Calculated properties

* GeSiC2 [R3m], (11-20) surface, 7.9 Å film, hydrogen-capped: HSE06@PBE calculated minimum direct band gap 3.229 eV